First-principles data

CHGNet 0.3.0 (machine-learned potential) run on WNi in P4/mmm, +1.6% biaxial strain in the (001) plane, other dimensions held finished: wavenumber of the lowest-lying optical phonon at the Brillouin zone centre (negative if imaginary) = 127.1 cm^-1
PET-OMat-S (machine-learned potential) run on Zn3S2Se in I-4m2 finished: ΔHf = -0.8 eV/atom
DFT-LDA run on SnGe4Si7 in Cm (remark: doubtful: the gap is so narrow that the bands may be inverted) finished: electron effective mass m* = 0.39 mₑ
DFT (PBEsol) run on InAlP2 in P-4m2 finished: lattice parameter a = 4.010 Å, c = 11.34 Å, crystal density = 3.712 g/cm3, mean nearest-neighbour (NN) spacing = 2.437 Å, shortest Al–neighbor distance in the first coordination shell = 2.385 Å, longest center-to-vertex distance in the Al coordination polyhedron = 2.397 Å